Simulation summary

r2SCAN run on Ta3V3Rh2 [R32], neutral Ta-on-Rh antisite, 32-atom cell, from the pure elements finished: energy of formation = 1.7 eV
HSE06 run on monoclinic Ba2CN2Br2 [C2/m], (010) slab, 4.6 Å thick film finished: ionisation energy = 5.7 eV
PET-OMAD-S (machine-learned potential) run on hexagonal Sc2HfZn6 [P6/mmm] finished: B0 = 90 GPa
SCAN+rVV10 run on ScGeBiTe4, Sb_Te (next to 3 Bi) in a sheet, 1 out of 16 (remark: doubtful) finished: work function Φ = 6.1 eV